First-principles data

1. amorphous Ta52Si32Hf16 oxide: r2SCAN+rVV10 (remark: a learned potential made the glass) mass per unit volume 6.039 g/cc, Young's modulus E 77.7 GPa, mean number of nearest neighbours around a cation 5.10, bond length (mean) 1.883 Å, formation energy relative to the pure elements -3.09 eV per atom
2. a-Ca–Al–Si–O (16.4 at.% Ca, 13.6 at.% Al, 11.1 at.% Si and 58.9 at.% O): r2SCAN+rVV10 (remark: a learned potential made the glass) mass per unit volume 2.892 g/cc, Young's modulus E 78.8 GPa, mean number of nearest neighbours around a cation 4.89, bond length (mean) 2.046 Å, formation energy relative to the pure elements -3.24 eV per atom
3. a-PTe (atomic ratio P:Te = 15:85): r2SCAN+rVV10 (remark: a learned potential made the glass) mass per unit volume 5.474 g/cc, Young's modulus E 20.1 GPa, mean coordination number 2.38, bond length (mean) 2.747 Å, formation energy relative to the pure elements 0.146 eV per atom
4. a-Hf–Ta–Al–Si–O (17.7 at.% Hf, 8.2 at.% Ta, 4.6 at.% Al, 2.3 at.% Si and 67.3 at.% O): r2SCAN+rVV10 (remark: a learned potential made the glass) mass per unit volume 7.826 g/cc, Young's modulus E 124 GPa, mean number of nearest neighbours around a cation 5.76, bond length (mean) 2.016 Å, formation energy relative to the pure elements -3.40 eV per atom
5. a-GeSbTeS (atomic ratio Ge:Sb:Te:S = 43:5:44:8): r2SCAN+rVV10 (remark: a learned potential made the glass) mass per unit volume 5.323 g/cc, Young's modulus E 30.4 GPa, mean coordination number 2.92, bond length (mean) 2.665 Å, formation energy relative to the pure elements 0.0206 eV per atom
6. amorphous Zr91Ti9 oxide: r2SCAN+rVV10 (remark: a learned potential made the glass) mass per unit volume 5.379 g/cc, Young's modulus E 143 GPa, mean number of nearest neighbours around a cation 6.46, bond length (mean) 2.114 Å, formation energy relative to the pure elements -3.63 eV per atom
7. FeYB metallic glass (atomic ratio Fe:Y:B = 66:7:27): DFT (r2SCAN) (remark: a learned potential made the glass) mass per unit volume 6.739 g/cc, mean coordination number 11.7, bond length (mean) 2.499 Å, formation energy relative to the pure elements -0.0219 eV per atom
8. a-GeSiSbS (atomic ratio Ge:Si:Sb:S = 18:9:9:64): a learned potential density (d) 2.638 g/cc, total atom concentration 33.74 atoms/nm³, mean coordination number 2.645